| formula | space group | system | functional | work function [eV] |
|---|---|---|---|---|
| tetragonal Zr$_5$Au$_3$ | P4/mmm | (001) surface plane | DFT (r2SCAN) | 4.51 |
| orthorhombic NbFeP | Pnma | (112) surface plane, no spin | DFT (r2SCAN) | 4.37 |